Calculated properties

At the r2SCAN+rVV10 level, one Co adatom on free-standing graphene with an isolated C vacancy at a biaxial tensile strain of 6% (saddle-point geometry for through-sheet diffusion) (remark: the spin state depends on the k-mesh) shows a Hirshfeld moment of Co of 0.06 μB and a net spin moment of 0.01 μB.